r2SCAN predicts that Ca3USc2P6 in C2/m has a field gradient Vzz (U) of 4.87 ×10²¹ V/m², a field gradient's asymmetry (U) of 0.30, a field gradient Vzz (Sc) of 0.48 ×10²¹ V/m², a field gradient's asymmetry (Sc) of 0.02, a quadrupole coupling size (Sc) of 2.55 MHz and a highest NQR line (Sc) of 0.547 MHz.
r2SCAN predicts that Ba2Mg4AlGe3 in P-4m2 has a field gradient Vzz (Ba) of 4.44 ×10²¹ V/m², a field gradient's asymmetry (Ba) of 0.71, a quadrupole coupling size (Ba) of 25.4 MHz, a highest NQR line (Ba) of 13.7 MHz, a field gradient Vzz (Al) of -4.64 ×10²¹ V/m² and a field gradient's asymmetry (Al) of 0.00.
r2SCAN+rVV10 gives Ge2Sb2Se5 in No. 164 a field gradient Vzz (Ge) of 0.121 ×10²¹ V/m², a field gradient's asymmetry (Ge) of 0.00, a quadrupole coupling size (Ge) of 0.572 MHz, a highest NQR line (Ge) of 0.095 MHz, a field gradient Vzz (Sb) of -1.56 ×10²¹ V/m² and a field gradient's asymmetry (Sb) of 0.00.
r2SCAN+rVV10 predicts that potassium sodium mercury chloride (K2NaHgCl5) in No. 36 has a field gradient Vzz (Na) of -1.19 ×10²¹ V/m², a field gradient's asymmetry (Na) of 0.83, a quadrupole coupling size (Na) of 2.99 MHz and a highest NQR line (Na) of 1.66 MHz.